Simulation summary

1. MoO2I2 on the (110) surface of molybdenum precovered with 5.3 iodine atoms per nm², surface cell area 1.12 nm²: rev-vdW-DF2 (remark: this method missed its lab check on clean surfaces; the layer rearranges into a higher form than its reference, and a lower one may exist; it may split as it lands) E_ads − E_ads(clean surface), positive if weaker 3.06 eV